Computed values

Na6MnS4 (space group P63mc); r²SCAN; average on-site harmonic force constant for sodium: 38 N/m; average on-site harmonic force constant for manganese: 126 N/m; average on-site harmonic force constant for sulfur: 83 N/m